With OFR2, we obtain for Sc8Ni6InSn (space group P2/m) (remark: doubtful: it includes the strain energy of another functional's geometry) an energy of mixing from Sc4Ni3In and Sc4Ni3Sn in the R-3m structure of -0.935 meV/atom.